- TaGe2 (P6222), r2SCAN structure: r2SCAN + spin-orbit coupling + Boltzmann transport with a constant mean free path (remark: not checked against measurements) orbital contribution to the transverse MR ratio (3-axis avg., B·λ = 100 T·nm) 1.5 %, orbital contribution to the transverse MR ratio (3-axis avg., B·λ = 1000 T·nm) 39 %, ordinary (orbital) longitudinal magnetoresistance averaged over three axes at a field–mean-free-path product of 100 T nm 0.62 %, ordinary (orbital) longitudinal magnetoresistance averaged over three axes at a field–mean-free-path product of 1000 T nm 15 %
- clean Ge-terminated Si(001)-(2×1) (three Ge layers), reaction PH3(g) → PH2* + H* (dissociative adsorption) at the two atoms of one dimer (bare Ge and bare Ge), 2.36 nm² surface cell: transition-state theory on RPBE//r2SCAN+rVV10 (remark: r2SCAN+rVV10 missed its lab check on barriers) common logarithm of the rate constant in s⁻¹ for the adsorbed reactant to cross the barrier at 800 °C 8.3
- amorphous SiO2 with a methylated surface, used as a model of SiOCH, having 2.8 Si-CH3 and 1.4 OH per square nanometer, reaction O-H* + AlCl3 → O-AlCl2* + HCl, 1.45 nm² periodic slab, gas held at 10 Pa: transition-state theory on rev-vdW-DF2//r2SCAN+rVV10 (remark: not checked against measurements; one patch of a glass that a learned potential made; the slab may have a lower form) Arrhenius activation energy for product desorption into the gas phase at 250 °C 0.37 eV, log10 k_des (k_des in s⁻¹) for the gaseous product at 250 °C 12.0
- (Ba, H) co-doped anatase TiO2 (1 Ba_Ti + 2 H_i in 8 f.u.), lowest-energy configuration found, zero stress, space group P1, axes of the ideal anatase cell with a ≤ b: DFT (LDA) (remark: not checked against measurements) a-axis lattice constant 3.760 Å, unit cell parameter b 3.764 Å, unit-cell dimension c 10.600 Å, V per formula unit 37.47 Å³, maximum deviation from 90° of the angles between lattice vectors 2.4 °